{"formula": "Ga8Al2AsP3Sb6", "sg": "P1", "xc": "PET-MAD-S 1.6+D3(BJ) (machine-learned potential)", "Voigt–Reuss–Hill shear modulus [GPa]": 36.55, "E_VRH [GPa]": 91.35, "highest zone-center phonon frequency of the computed cell [cm^-1]": 384.7, "alloy formation enthalpy from the Cm parent compounds Ga4AlAs2Sb3 and Ga4AlP2Sb3 [meV/atom]": -1.330}